* Pd5Ti3 in #123, -0.8% (110) biaxial strain: MEAM (force field) softest optical mode frequency at q = 0 (negative if unstable) 79.45 cm-1
* W3MoSe8 in P-6m2: r²SCAN+rVV10 softest optical mode frequency at q = 0 (negative if unstable) 15.27 cm-1
* ordered Hf1.5Ti0.5CN in #123: DFT-PBEsol theoretical E_g 0.00 eV
* ordered K0.5Na0.25Li0.25CuSe in #12: DFT-PBEsol G_Hill 23.14 GPa, Young's modulus E in the Hill approximation 58.79 GPa, highest Γ-point phonon frequency of the simulation cell 235.8 cm-1, Poisson's ratio (Hill) 0.270, isotropic aggregate V_P 4.020 km s⁻¹, transverse acoustic velocity v_T in polycrystalline form 2.255 km s⁻¹
* Mo2S5TeW in #8: DFT (LDA) effective mass of electrons 0.55 m_e
* 3R-molybdenum ditelluride in #160, -1.5% (0001) biaxial strain: DFT (LDA) strain energy 5.675 meV/atom, average in-plane stress (tensile positive) -2.498 GPa
* r-BN in R3m, +2% biaxial strain in the (0001) plane: r²SCAN+rVV10 strain energy 23.25 meV/atom, average in-plane stress (tensile positive) 20.72 GPa
* CGeSi6Sn4 in #5: mTASK theoretical E_g 0.15 eV
* CdGeK2S4 in #5: DFT-HSE06 transverse acoustic velocity v_T in polycrystalline form 1.720 km s⁻¹, Debye temperature derived from elastic moduli 190.5 K
* barium nickelate in #186, ε = +2.4% along [1-100], all other strain components zero: MACE-MPA-0 (machine-learned potential) strain energy 4.104 meV/atom, uniaxial normal stress (compression negative) 3.968 GPa
* CuNi2PdSc4 in #166: r²SCAN+SOC average DOS within approximately ±0.2 eV of the Fermi level 0.619 states/eV per atom
* CGeSi in #156, pressure: 6 GPa: HSE12s+SOC average DOS within approximately ±0.2 eV of the Fermi level 0.150 states/eV per atom
* CaIrPtSi2 in #119: DFT-HSE06 atomic volume 16.6 Å³ per atom
* Hg4BeS4Te in Imm2: PET-MAD-S 1.6 (machine-learned potential) (remark: without LO-TO splitting) ω_max(Γ) 478 cm-1
* PbGeSi3 in R3m: vdW-DF3-opt1 average DOS within approximately ±0.2 eV of the Fermi level 0.139 states/eV per atom
* tetragonal strontium molybdate, +0.75% (001) biaxial strain: GLLB-SC theoretical E_g 6.01 eV
* ordered Ga0.8Al0.2Sb in #44, sheared by +4.5% between the [001] and [010] axes: B3PW91 theoretical E_g 0.92 eV [lab value: Ga0.8Al0.2Sb (alloy, F-43m): band gap 0.94 eV (300 K, cast ingot, p-type 8.6e17 to 2.8e18 cm-3, optical)]
* CaF6Pd in #225, +3% equibiaxial strain in (111), other strain components zero: DFT-r2SCAN static dielectric constant 5.2
* LaS2Sc in #166: DFT-PBEsol (remark: without LO-TO splitting) ω_max(Γ) 300 cm-1
* MgS2Se4Zn5 in #8, -0.5% strain applied along the [001] axis: DFT-r2SCAN (remark: without LO-TO splitting) ω_max(Γ) 350 cm-1
* ClS3Tl in #160: B3PW91 theoretical E_g 3.15 eV
* KAlGeO4 in I-4: SOGGA11 atomic volume 17.7 Å³ per atom
* AuCuZr in #187: DFT-r2SCAN unit-cell parameter a 4.472 Å, unit cell dimension c 2.934 Å, crystallographic density D_x 11.49 g/cc, mean NN distance 2.699 Å
* Mg4SSeTe2 in P3m1: MACE-MPA-0 (machine-learned potential) softest optical mode frequency at q = 0 (negative if unstable) 33.18 cm-1
* HgNa2Se2 in #139, -1.6% (001) biaxial strain: DFT-r2SCAN (remark: without LO-TO splitting) ω_max(Γ) 257 cm-1
* SnO2 in P6322: MACE-MPA-0+D3(BJ) (machine-learned potential) enthalpy of formation -1.45 eV per atom [lab value: SnO2 (tetragonal, P42/mnm): formation enthalpy -580.7 kJ/mol (298 K)]
* ordered In2As0.5P0.5Bi in #82, -0.75% (001) biaxial strain: DFT-PBEsol softest optical mode frequency at q = 0 (negative if unstable) 29.32 cm-1
* AlN5Sc2Y2 in #166: DFT-r2SCAN atomic volume 12.0 Å³ per atom
* KMgRbSe4Zn2 in #8: AM05 (remark: doubtful: it includes the strain energy of another functional's geometry) alloy formation enthalpy from the C2/m parent compounds Rb2MgZn2Se4 and K2MgZn2Se4 1.598 meV/atom
* CsF6FrPb2 in #225, -2.4% (111) biaxial strain: B3LYP atomic volume 23.4 Å³ per atom
* HfMoP in #189, keeping the HfTiP lattice: DFT-PBEsol phonon-limited basal-plane resistivity at room temperature 66.99 μΩ cm, ρ_ph(300 K) along c 48.06 μΩ cm, electron-phonon coupling parameter 0.217, mean free path l_e of conduction electrons at room temperature 6.125 nm
* H6NaRuSc in #216: DFT-PBEsol (remark: without LO-TO splitting) ω_max(Γ) 1883 cm-1